ωB97M-V//ωB97X-D3(BJ) gives the gas-phase dissociation InH2(OEt)⁺ → InH(OEt) + H⁺ (remark: not checked against measurements) a dissociation energy (T = 0 K) of 7.83 eV. ωB97M-V//ωB97X-D3(BJ) predicts that the gas-phase dissociation Si(OMe)3⁺ → Si(OMe)2⁺ + OCH3 (remark: not checked against measurements) has a dissociation energy (T = 0 K) of 5.25 eV. ωB97M-V//ωB97X-D3(BJ) predicts that MoOFCl⁺ → F⁺ + MoOCl in the gas phase (remark: not checked against measurements) has a dissociation energy (T = 0 K) of 13.59 eV. ωB97M-V//ωB97X-D3(BJ) gives the gas-phase dissociation Co(O2CH)2⁻ (rearranged) → Co(O2CH) + O2CH⁻ (remark: not checked against measurements) a dissociation energy (T = 0 K) of 2.77 eV. ωB97M-V//ωB97X-D3(BJ) predicts that the gas-phase dissociation YCp2⁺ → YCp⁺ + Cp (remark: not checked against measurements) has a dissociation energy (T = 0 K) of 4.97 eV. ωB97M-V//ωB97X-D3(BJ) gives the gas-phase dissociation PhEt⁺ → CH2Ph + CH3⁺ (parent molecule: ethylbenzene) (remark: not checked against measurements) a dissociation energy (T = 0 K) of 4.49 eV. ωB97M-V//ωB97X-D3(BJ) predicts that the gas-phase reaction CHF$_2$OCH$_3$⁻ (weakly bound complex) → CHF$_2$⁻ + OCH$_3$ (parent molecule: difluoromethyl methyl ether) (remark: not checked against measurements; the ion is at best metastable) has a dissociation energy (T = 0 K) of 3.47 eV. ωB97M-V//ωB97X-D3(BJ) gives the gas-phase dissociation SiCl3(NHtBu)⁺ → SiCl2(NHtBu)⁺ + Cl (remark: not checked against measurements) a dissociation energy (T = 0 K) of 2.50 eV. ωB97M-V//ωB97X-D3(BJ) gives the reaction MnBr$_3$⁺(g, rearranged) → MnBr$_2$⁺(g) + Br(g) (remark: not checked against measurements; spin-contaminated) a dissociation energy (T = 0 K) of 1.90 eV. ωB97M-V//ωB97X-D3(BJ) predicts that the gas-phase dissociation LaEtCl2⁺ → LaCl2⁺ + C2H5 (remark: not checked against measurements) has a dissociation energy (T = 0 K) of 1.05 eV. ωB97M-V//ωB97X-D3(BJ) gives the gas-phase reaction Rh(SiH$_3$)(CO)$_2$⁻ → Rh(CO)$_2$⁻ + SiH$_3$ (remark: not checked against measurements) a dissociation energy (T = 0 K) of 2.60 eV. ωB97M-V//ωB97X-D3(BJ) predicts that the gas-phase dissociation Ru(cod)(CO)2⁺ → Ru(CO)2 + cod⁺ (cod: 1,5-cyclooctadiene) (remark: not checked against measurements) has a dissociation energy (T = 0 K) of 4.98 eV. ωB97M-V//ωB97X-D3(BJ) predicts that NbCl$_4$(NH$_3$)⁺ formation from gaseous NbCl$_5$(NH$_3$)⁺ by neutral loss of Cl (remark: not checked against measurements) has a dissociation energy (T = 0 K) of 0.61 eV. ωB97M-V//ωB97X-D3(BJ) predicts that the gas-phase dissociation ScF⁺ → Sc + F⁺ (remark: not checked against measurements) has a dissociation energy (T = 0 K) of 17.08 eV. ωB97M-V//ωB97X-D3(BJ) gives the gas-phase dissociation SbH2⁺ → SbH + H⁺ (remark: not checked against measurements) a dissociation energy (T = 0 K) of 7.45 eV. ωB97M-V//ωB97X-D3(BJ) predicts that the gas-phase dissociation InMe(iPr)⁻ → InMe + iPr⁻ (remark: not checked against measurements) has a dissociation energy (T = 0 K) of 2.27 eV. ωB97M-V//ωB97X-D3(BJ) predicts that the unimolecular decomposition IrFCl⁻ → Cl + IrF⁻ in vacuum (remark: not checked against measurements) has a dissociation energy (T = 0 K) of 5.22 eV. ωB97M-V//ωB97X-D3(BJ) gives the gas-phase dissociation YCl2(OiPr)⁺ → YCl(OiPr)⁺ + Cl (remark: not checked against measurements) a dissociation energy (T = 0 K) of 1.80 eV. ωB97M-V//ωB97X-D3(BJ) predicts that the gas-phase dissociation AlCpCl2⁻ (rearranged) → AlCl2 + Cp⁻ (remark: not checked against measurements) has a dissociation energy (T = 0 K) of 2.32 eV. ωB97M-V//ωB97X-D3(BJ) gives the gas-phase dissociation Te2⁻ → Te⁻ + Te (parent molecule: ditellurium) (remark: not checked against measurements) a dissociation energy (T = 0 K) of 2.48 eV. ωB97M-V//ωB97X-D3(BJ) predicts that the gas-phase dissociation SeH(NMe2)⁺ → Se(NMe2) + H⁺ (remark: not checked against measurements) has a dissociation energy (T = 0 K) of 8.46 eV. ωB97M-V//ωB97X-D3(BJ) predicts that GeH$_2$I⁺ formation from gaseous GeH$_3$I⁺ by neutral loss of H (remark: not checked against measurements) has a dissociation energy (T = 0 K) of 1.87 eV. ωB97M-V//ωB97X-D3(BJ) gives the gas-phase formation of I⁻ and CH$_3$ from the loosely held adduct CH$_3$I⁻ (remark: not checked against measurements) a dissociation energy (T = 0 K) of 0.11 eV. ωB97M-V//ωB97X-D3(BJ) gives TaH$_2$F$_3$⁻(g) → TaH$_2$F$_2$(g) + F⁻(g) (remark: not checked against measurements) a dissociation energy (T = 0 K) of 3.75 eV.